[rVV10] TiHf2TaSe8 (P2/m), V substituting for Hf (site 1 of 2), 1 in 4: energy of substitution = 2.01 eV
[HSE06] Nb6Mo5Al intermetallic (Immm), (0 0 1) surface plane, 20.3 Å thick layer (remark: doubtful: it includes the strain energy of another functional's geometry): E_surf = 2.99 J/m²
[LDA] Nb2MoGe6 (C222), (001) surface, 6.7 Å film: E_vac − E_F = 4.24 eV
[MS0] NaLiSiH6 (P312), neutral H vacancy, 72-atom cell: net magnetic moment of the simulation cell (spin only) = 1 μ_B, maximum local spin moment = 0.105 μ_B
[r2SCAN+D3(BJ)-ATM] Ba4PBiO (I4mm), Sb substituting for Bi, 1 in 5: energy of substitution = -0.29 eV
[PBEsol] ZrNi4In (F-43m), Ga substituting for In, 1 in 4: density of states within about 0.4 eV of the Fermi energy = 0.825 states/eV per atom
[BEEF-vdW] SrPd2Bi2 intermetallic (P-1): density of states within about 0.4 eV of the Fermi energy = 0.477 states/eV per atom
[r²SCAN] Ti12AgIn3 intermetallic (P4/mmm), Cd incorporated on the In sublattice (site 2 of 2), 1-in-6 replacement: unit-cell edge length a = 4.131 Å, unit cell dimension c = 16.54 Å, average bond length at the dopant site (12 nearest neighbors) = 2.930 Å, change in average atomic volume = -0.175 %
[vdW-DF3-opt1] Ti2Mo2N3 (titanium molybdenum nitride) (I4/mmm), (1 0 0) surface plane, 8.4 Å thick layer (remark: doubtful: it includes the strain energy of another functional's geometry): E_surf = 2.03 J/m²
[PBEsol] LaYSbO2 (I4mm): density of states within about 0.2 eV of the Fermi energy = 0.154 states/eV per atom
[optB86b-vdW] Ga3In3P2As4 (Pm) (remark: doubtful: it includes the strain energy of another functional's geometry): enthalpy of mixing ΔH_mix from the Pm end members In3PAs2 and Ga3PAs2 = 22.04 meV per atom
[r2SCAN+D3(BJ)] Te4BiAs3Cl4 (Cm): orientationally averaged effective hole mass (harmonic average) = 0.691 m_0, enthalpy of mixing ΔH_mix from the P63mc end members TeAsCl and TeBiCl = 6.576 meV per atom